Simulation summary

intermetallic Cu₃Ag₃Sn₂ (Pmm2), +1% biaxial strain parallel to (001) by DFT (PBEsol) -> calculated VBM–CBM gap 0.00 eV